Calculated properties

interstitial B at the coincidence interface of C54 TiSi2(001) with two sheets of graphene (most stable interstitial site, one solute atom per 0.59 nm², matched at 1:4 surface cells, rotated by 0.1°, graphene strained by -2.8% and -3.4%, with a the shortest axis and c the longest) was studied in r²SCAN+rVV10 (remark: not checked against measurements; an idealized interface, with no sites tried inside the graphene), where its interstitial segregation energy with respect to bulk TiSi2 (negative if segregation is exothermic) equals -0.22 eV.